First-principles data

rhombohedral graphite (C) (space group R-3m, #166), uniaxially strained by +0.5% along [11-20] | LDA | energy relative to the unstrained cell 0.354 meV/atom | uniaxial stress, positive in tension 5.357 GPa
Ga2AlN3 (space group P3m1, #156), (0001)-plane biaxial strain: +2%, cell clamped out of plane | r²SCAN | energy relative to the unstrained cell 13.09 meV/atom | mean in-plane stress, positive in tension 9.293 GPa
MgAu2Ga (space group P63/mmc, #194), under biaxial strain of +0.5% in the (11-20) plane | PET-OMat-S (machine-learned potential) | energy relative to the unstrained cell 0.377 meV/atom | mean in-plane stress, positive in tension 0.655 GPa
Pt3Te2 (space group R32, #155), (11-20)-plane biaxial strain: +1.5%, cell clamped out of plane | PET-OMat-S (machine-learned potential) | energy relative to the unstrained cell 6.958 meV/atom | mean in-plane stress, positive in tension 3.241 GPa
CdHgSeTe (space group Pmm2, #25), under biaxial strain of +3% in the (010) plane | vdW-DF2 | energy relative to the unstrained cell 10.99 meV/atom | mean in-plane stress, positive in tension 1.550 GPa
Cd7HgS7Se (space group R3m), +2% uniaxial strain along [0001] | GGA-PBEsol | energy relative to the unstrained cell 1.987 meV/atom | uniaxial stress, positive in tension 1.378 GPa
CdZnSSe (space group P63mc, #186), (10-10)-plane biaxial strain: +2%, cell clamped out of plane | GGA-PBEsol | energy relative to the unstrained cell 7.622 meV/atom | mean in-plane stress, positive in tension 2.665 GPa
brookite (TiO2), under biaxial strain of +1.5% in the (001) plane | CHGNet 0.3.0 (machine-learned potential) | energy relative to the unstrained cell 3.450 meV/atom | mean in-plane stress, positive in tension 3.400 GPa